According to r2SCAN+rVV10, initially bare GaN(10-10), after replacing 2 N by 3 O at 4.1 places per nm² (in-plane supercell area: 0.99 nm2) has a no. of broken back bonds (whole cell) of 0.
According to r2SCAN+rVV10, 4H-SiC(11-20), clean before adsorbing 7.5 S nm⁻² (in-plane supercell area: 1.07 nm2) has a no. of broken back bonds (whole cell) of 0.
At the r2SCAN+rVV10 level, initially bare Si0.5Ge0.5(100)-p(2×2) with buckled dimers after adsorption of 3.3 Cl per nm² (in-plane supercell area: 1.23 nm2) (remark: one random arrangement of the alloy) shows a no. of broken back bonds (whole cell) of 0.
At the r2SCAN+rVV10 level, initially bare Au(100), after adsorbing 8.9 I per nm² (1.34 nm² cell) (remark: a rebuilt layer, which a real surface needn't reach) shows a no. of broken back bonds (whole cell) of 16.
At the r2SCAN+rVV10 level, Ge(111) terminated with 1 ML H (one per top Ge atom) and carrying an extra 9.6 H/nm² (in-plane supercell area: 1.25 nm2) (remark: a rebuilt layer, which a real surface needn't reach) shows a no. of broken back bonds (whole cell) of 6.
According to r2SCAN+rVV10, initially clean α-Al2O3(1-102) after 1:2 replacement of oxygen by bromine (0.8 O nm⁻² replaced) (in-plane supercell area: 1.22 nm2) has a no. of broken back bonds (whole cell) of 0.
According to r2SCAN+rVV10, a restructured fluorinated (-111)-oriented monoclinic ZrO2 surface with F, after exchanging 3.0 × 10¹⁴ O atoms/cm² for 2 F apiece (in-plane supercell area: 1.33 nm2) (remark: a rebuilt layer, which a real surface needn't reach) has a no. of broken back bonds (whole cell) of 6.
At the r2SCAN+rVV10 level, initially clean GaAs(110) after adsorption of 8.9 F atoms per nm² (in-plane supercell area: 1.35 nm2) (remark: a rebuilt layer, which a real surface needn't reach) shows a no. of broken back bonds (whole cell) of 12.
According to r2SCAN+rVV10, F-terminated bixbyite Y2O3(111) (fluorinated, 3.1 bridging F nm⁻²) with an additional 1.0 HF nm⁻² adsorbed (in-plane supercell area: 1.94 nm2) has a no. of broken back bonds (whole cell) of 0.
According to r2SCAN+rVV10, 0.9 Cl atoms nm⁻² on initially bare CoSi2(111) ending in a Si-Co-Si trilayer (in-plane supercell area: 1.10 nm2) has a no. of broken back bonds (whole cell) of 0.
At the r2SCAN+rVV10 level, H-terminated diamond(100)-(2×1), one H per dimer atom, at an adsorbed HF density of 4.0 per nm² (in-plane supercell area: 1.01 nm2) (remark: a rebuilt layer, which a real surface needn't reach) shows a no. of broken back bonds (whole cell) of 1.
According to r2SCAN+rVV10, F-covered Si(111) at 2.6 F atoms/nm², starting from the clean (2×2) reconstruction with adatoms and rest atoms (in-plane supercell area: 1.53 nm2) (remark: a rebuilt layer, which a real surface needn't reach) has a no. of broken back bonds (whole cell) of 6.
According to r2SCAN+rVV10, S adsorbed on clean W(110), coverage 10.6 nm⁻² (in-plane supercell area: 0.85 nm2) has a no. of broken back bonds (whole cell) of 0.
According to r2SCAN+rVV10, initially clean ZrN(100) after adsorption of 19.1 O atoms per nm² (in-plane supercell area: 0.84 nm2) (remark: a rebuilt layer, which a real surface needn't reach; the slab may be too thin) has a no. of broken back bonds (whole cell) of 47.
According to r2SCAN+rVV10, rutile-phase TiO2(110), fluorinated and restructured, with terminal and bridging F, 2 F having replaced each of 5.2 O per nm² (in-plane supercell area: 1.15 nm2) (remark: a rebuilt layer, which a real surface needn't reach; sensitive to the slab's thickness) has a no. of broken back bonds (whole cell) of 12.
At the r2SCAN+rVV10 level, reconstructed hydroxylated hexagonal La2O3(0001) with OH groups after adsorption of 6.7 HCl/nm² (in-plane supercell area: 1.20 nm2) (remark: a rebuilt layer, which a real surface needn't reach) shows a no. of broken back bonds (whole cell) of 28.
At the r2SCAN+rVV10 level, H adsorbed on clean Mo(100), coverage 2.5 nm⁻² (in-plane supercell area: 0.79 nm2) (remark: r2SCAN+rVV10's magnetism here may be an artefact) shows a no. of broken back bonds (whole cell) of 0.